Cr4AlAgTe8 (F-43m) by r²SCAN+rVV10 → EFG tensor eigenvalue Vzz for Ag 0.00 ×10²¹ V/m², EFG tensor eigenvalue Vzz for Al 0.00 ×10²¹ V/m², EFG tensor eigenvalue Vzz for Cr -1.03 ×10²¹ V/m², Cr quadrupolar asymmetry parameter ηQ 0.00, size of the Cr NMR quadrupolar coupling CQ 3.75 MHz, Cr NQR frequency ν_NQR (highest line) 1.88 MHz
Al4InCu3La2 (P-4m2) by r2SCAN → enthalpy of formation -0.44 eV atom⁻¹
La8As4P3S (R-3m) by r²SCAN+rVV10 → imaginary part of the interband dielectric function at 3 eV 7.6, imaginary part of the interband dielectric function at 5 eV 7.4
Mo2Fe3Co (P63/mmc) by r2SCAN → bare conduction-electron plasma energy Ep 2.91 eV, lowest principal unscreened plasma frequency 2.77 eV, lowest plasmon energy 9.65 eV, solar absorptance of an opaque sample 38 %, T_lum (film thickness 10 nm) 12 %, spectral width of the hyperbolic regime 0.00 eV